First-principles data

| Formula | Case | Functional | Remark | Energy relative to the solution obtained from ferromagnetic initial spins [meV per V atom] |
|---|---|---|---|---|
| 1T-VTe₂ | AFM, alternating (10-11) planes | MS-PBEl | doubtful: it includes the strain energy of another functional's geometry | -35.41 |